{"compound": "1L-SnSe in the SnS-type phase", "system": "armchair lattice constant changed by -2%, zigzag unchanged, internal coordinates relaxed from a polar input structure", "method": "r2SCAN+rVV10", "remark": "not checked against measurements", "unit-cell length along the armchair direction [Å]": 4.392, "a_zigzag [Å]": 4.176, "vertical distance between the topmost and bottommost atoms [Å]": 2.94, "polar cation displacement along the armchair direction [Å]": 0.305, "2D polarization (in-plane) [pC/m]": 271, "effective charge per metal atom averaged over the polar displacement [e]": 5.1}
{"compound": "monolayer SnS in the SnS-type structure", "system": "ε_biaxial = +1%, optimised from a polar initial guess", "method": "PBEsol", "remark": "not checked against measurements", "unit-cell length along the armchair direction [Å]": 4.129, "a_zigzag [Å]": 4.085, "vertical distance between the topmost and bottommost atoms [Å]": 2.80, "polar cation displacement along the armchair direction [Å]": 0.200, "2D polarization (in-plane) [pC/m]": 179, "effective charge per metal atom averaged over the polar displacement [e]": 4.7}